{"compound": "MoTaLi3N4(0001) surface", "space_group": "R3m, No. 160", "method": "r2SCAN meta-GGA", "γ_surf [J/m^2]": 0.3}
{"compound": "NbSeS(0001) surface", "space_group": "P-3m1, No. 164", "method": "DFT (PBE)", "γ_surf [J/m^2]": 0.0}
{"compound": "RaYbSbH", "space_group": "P4/nmm", "system": "(001) surface", "method": "r2SCAN+rVV10", "γ_surf [J/m^2]": 0.3}
{"compound": "Cd3I2", "space_group": "P-3m1", "system": "(01-11) surface", "method": "r2SCAN+rVV10", "γ_surf [J/m^2]": 0.0}
{"compound": "CuBiTeSe(10-10) surface", "space_group": "P6_3mc, No. 186", "method": "r2SCAN+rVV10", "γ_surf [J/m^2]": 0.4}
{"compound": "W2C(102) surface", "space_group": "Pbcn, No. 60", "method": "r2SCAN meta-GGA", "γ_surf [J/m^2]": 2.7}
{"compound": "Mo2WS6(001) surface", "space_group": "Cmcm, No. 63", "method": "r2SCAN+rVV10", "γ_surf [J/m^2]": 0.2}
{"compound": "CoWP(112) surface", "space_group": "Pnma, No. 62", "system": "spin polarization neglected", "method": "r2SCAN meta-GGA", "γ_surf [J/m^2]": 2.0}
{"compound": "Ta7Mo2Sn", "space_group": "P4/nmm", "system": "(001) surface", "method": "r2SCAN+rVV10", "γ_surf [J/m^2]": 0.5}
{"compound": "L12 Ir3Ti(111) surface", "space_group": "Pm-3m, No. 221", "method": "r2SCAN meta-GGA", "γ_surf [J/m^2]": 2.7}
{"compound": "SrLu11Ir12", "space_group": "Cmmm", "system": "(110) surface", "method": "r2SCAN meta-GGA", "γ_surf [J/m^2]": 1.6}
{"compound": "Ir2ZnAl", "space_group": "Fm-3m", "system": "(110) surface", "method": "r2SCAN meta-GGA", "γ_surf [J/m^2]": 2.3}
{"compound": "YPd2Cu2Ag", "space_group": "Imm2", "system": "(011) surface", "method": "r2SCAN meta-GGA", "γ_surf [J/m^2]": 1.4}
{"compound": "Hf2MgLiSb2(001) surface", "space_group": "P-4m2, No. 115", "system": "alternative termination", "method": "DFT (PBE)", "γ_surf [J/m^2]": 0.6}
{"compound": "Ra2Pd2AuTl", "space_group": "Cm", "system": "(10-1) surface", "method": "r2SCAN meta-GGA", "γ_surf [J/m^2]": 0.4}
{"compound": "YNi4As2", "space_group": "P42/mnm", "system": "(001) surface, no spin", "method": "r2SCAN meta-GGA", "γ_surf [J/m^2]": 1.6}
{"compound": "Rh2TbSi2(105) surface", "space_group": "I4/mmm, No. 139", "method": "r2SCAN meta-GGA", "γ_surf [J/m^2]": 1.8}
{"compound": "CuLaSi(10-12) surface", "space_group": "P6_3/mmc, No. 194", "method": "r2SCAN meta-GGA", "γ_surf [J/m^2]": 1.1}
{"compound": "BiPtCa(331) surface", "space_group": "F-43m, No. 216", "method": "r2SCAN+rVV10", "γ_surf [J/m^2]": 0.9}
{"compound": "CsCl-type IrZr(221) surface", "method": "r2SCAN meta-GGA", "γ_surf [J/m^2]": 1.5}
{"compound": "LaCsSe2(10-14) surface", "space_group": "R-3m, No. 166", "method": "r2SCAN+rVV10", "γ_surf [J/m^2]": 0.4}
{"compound": "VZrP(012) surface", "space_group": "Pnma, No. 62", "method": "r2SCAN meta-GGA", "γ_surf [J/m^2]": 2.4}
{"compound": "CuSr2O2Cl(10-14) surface", "space_group": "R-3m, No. 166", "method": "r2SCAN+rVV10", "γ_surf [J/m^2]": 0.7}
{"compound": "Cs2Li7Pt14", "space_group": "P-6", "system": "(0001) surface, another cut", "method": "r2SCAN meta-GGA", "γ_surf [J/m^2]": 0.5}
{"compound": "Pt3Hf(10-12) surface", "space_group": "P6_3/mmc, No. 194", "method": "r2SCAN meta-GGA", "γ_surf [J/m^2]": 2.2}
{"compound": "WB3(310) surface", "space_group": "C2/m, No. 12", "method": "r2SCAN meta-GGA", "γ_surf [J/m^2]": 2.4}
{"compound": "YMgPb", "space_group": "I4/mmm", "system": "(112) surface", "method": "DFT (PBE)", "γ_surf [J/m^2]": 0.8}
{"compound": "Cd2AuAg(111) surface", "space_group": "Fm-3m, No. 225", "method": "DFT (PBE)", "γ_surf [J/m^2]": 0.8}
{"compound": "BiAgBa(10-11) surface", "space_group": "P6_3/mmc, No. 194", "method": "DFT (PBE)", "γ_surf [J/m^2]": 0.5}
{"compound": "TiHf2TlS6(0001) surface", "space_group": "P-62m, No. 189", "method": "r2SCAN meta-GGA", "γ_surf [J/m^2]": 0.0}
{"compound": "Li2La2Ge3", "space_group": "Cmcm", "system": "(001) surface", "method": "DFT (PBE)", "γ_surf [J/m^2]": 0.9}
{"compound": "NiAs-type PtSb(0001) surface", "method": "DFT (PBE)", "γ_surf [J/m^2]": 0.6}